Computed values

* non-crystalline InGaZnO4 formed by cooling at 3 kelvin per picosecond, O atom (neighbours Ga at 1.82 Å (which has 4 O), Ga at 1.83 Å (4 O), Zn at 2.00 Å (4 O)), undefected host, quenched structure no. 7: r2SCAN ΔSCF (remark: not checked against measurements; a learned potential made the glass) O 1s binding energy relative to the average for oxygen in the defect-free film 0.51 eV
* Ta(NH)Br2* → TaBr2* + NH* on the N-terminated ε-TaN(10-11) surface: rev-vdW-DF2 (remark: this method puts whole depositions too far uphill) ΔE of reaction with adsorbates at infinite separation 0.52 eV
* amorphous SiO2 with 4.1 OH per 100 Å² of surface, GeCl4 adsorbed, lateral cell area: 1.45 nm²: transition-state theory on HSE06-D3(BJ)//r2SCAN+rVV10 (remark: not checked against measurements; one patch of a glass that a learned potential made; the reference surface relaxed to a lower form; the slab has a lower form) Arrhenius parameter Ea of molecular desorption at 250 °C 0.66 eV, base-10 logarithm of the rate constant for desorption of the intact molecule in s⁻¹ at 150 °C 8.0, base-10 logarithm of the rate constant for desorption of the intact molecule in s⁻¹ at 250 °C 9.6, base-10 logarithm of the rate constant for desorption of the intact molecule in s⁻¹ at 350 °C 10.6, base-10 logarithm of the rate constant for desorption of the intact molecule in s⁻¹ at 450 °C 11.3
* a-Al2O3 (7.2 F/nm²), N atom (bonded to H and 2 C, and to Al of the surface) of intact adsorbed HNMe2, 0.90 nm⁻² coverage: HSE06 ΔSCF on r2SCAN+rVV10 geometries (remark: its lab check passed, but had no case like this; one small patch, and a learned potential made the glass; the surface is metastable, as it has a lower form) N 1s BE (vs. E_vac of the adsorbate-free surface, one-point calibration to experiment) 407.33 eV
* tungsten disilicide (space group I4/mmm, #139), (102) surface, outer planes as cut: W/Si/Si/W at depths of 0.0/0.4/0.8/1.2 Å, axes: 3.2 × 3.2 × 7.9 Å: rev-vdW-DF2 (remark: not checked against measurements) workfunction 4.41 eV [measured: WSi2 (I4/mmm): work function 4.7 eV (300 K)]
* reaction Ru(CH2CHCH2)2(cod)* + O* → Ru(CH2CHCH2)(CH2CCH2)(cod)* + OH* on Ru(0001), cod: 1,5-cyclooctadiene: r2SCAN+rVV10//rev-vdW-DF2 (remark: the same calculation in rev-vdW-DF2 missed its lab check) E_act vs. separately adsorbed reactants 1.46 eV
* non-crystalline In–Ga–Zn oxide with [In]:[Ga]:[Zn] = 2:1:1, In atom (bonded to 6 O; to 7 O without the defect; 2.37 Å from the defect) at an O vacancy holding one H (charge -1; as H on metal; the missing O was bonded to 3 In and 1 Zn; nearest metals Ga at 1.6 Å, In at 1.7 Å, In at 2.4 Å, Zn at 3.0 Å and In at 3.6 Å): HSE06 on r2SCAN geometries (remark: such values missed their lab check, which had only other elements; a learned potential made the glass; metals trap two of the electrons, and in HSE06 such forms are almost never as stable as charge +1) nuclear quadrupole interaction constant C_Q(¹¹⁵In) 185 MHz
* gas-phase ion-pair process e⁻ + ZrCl(NH2)3 → ZrCl(NH2)2⁺ + NH2⁻ + e⁻: B2GP-PLYP-D3(BJ)//ωB97X-D3(BJ) (remark: not checked against measurements) reaction threshold energy from thermochemistry at 0 K 10.04 eV
* Σ41 (910)[001] symmetric tilt grain boundary in fcc Rh: RPBE (remark: not checked against measurements) work of separation (W_sep) 3.12 J/m^2
* polar orthorhombic (Pca21) ZrO2 with Nb on 12.5% of the cation sites and N on 6.25% of the anion sites, stress-free, one quasi-random Zr28Nb4O60N4 cell: r2SCAN+rVV10 one third of the trace of the static dielectric tensor at fixed strain 27.6, static dielectric constant along the long a axis at fixed strain 22.9, clamped static relative permittivity along b 29.1, low-frequency dielectric constant along [001], the polar axis, at constant strain 30.6
* gaseous Pb2Br4 in the saturated vapor over solid PbBr2, chain structure, space group Pnma, 4 formula units per primitive cell: r2SCAN+rVV10//rev-vdW-DF2 (remark: the same calculation in rev-vdW-DF2 missed its lab check on differences between like compounds; melting and decomposition are ignored; the crystal's vibrations may need more k-points) mole fraction in the saturated vapor at a total pressure of 1 Torr 0.029
* Sn substituting for one Si atom in the outermost atomic layer of Si-terminated PtSi(011), indexed with b < a < c: BEEF-vdW on rescaled rev-vdW-DF2 geometries (remark: the same calculation in rev-vdW-DF2 missed its lab check on pure metals) E_f(Sn_Si) with μ_Sn from solid α-Sn and μ_Si from solid Si -0.69 eV, segregation energy E_seg with respect to the same type of site at a depth of 5.1 Å (negative if this site is favoured) -1.62 eV
* non-crystalline In–Ga–Zn oxide with [In]:[Ga]:[Zn] = 2:2:1, O atom (bonded to 2 In and 1 Zn; 2.87 Å from the defect) at interstitial H (charge -1; as H on metal; nearest metals Ga at 1.6 Å, In at 2.7 Å, Zn at 2.8 Å, In at 3.1 Å and Ga at 3.5 Å): LAK on r2SCAN geometries (remark: such values missed their lab check; a learned potential made the glass; usually not the lowest form at this charge; includes a lasting rearrangement of the glass) ¹⁷O quadrupole coupling C_Q (eQV_zz/h) 5.32 MHz
* gaseous RhCp(NH3)⁻, doublet, rearranged, anion of: ammine(cyclopentadienyl)rhodium: B2GP-PLYP-D3(BJ)//ωB97X-D3(BJ) (remark: the ion is at best metastable) Eel(quartet) − Eel(doublet) 0.42 eV
* decomposition of N(CH3)2* into CH3NCH2* and H* over Si/Ti-terminated TiSi2(131) in the C54 phase (lattice constants ordered a < b < c): RPBE//rev-vdW-DF2 (remark: not checked against measurements) ΔE of reaction with adsorbates at infinite separation 0.30 eV
* pristine Cu(111), surface Cu atom (bonded to 9 Cu, and to In of the adsorbate; level with the adsorbate-free surface's top heavy atom; one of 3 alike) beside reacted InCl3 (split into ClIn (on Cu) and 2 × Cl (on Cu)), 1.14 nm⁻² coverage: r2SCAN+rVV10 (remark: other products may be lower) smallest bonded Cu–Cu distance 2.47 Å, max. Cu-Cu bond distance 2.56 Å, Cu–In(ads) bond length 2.58 Å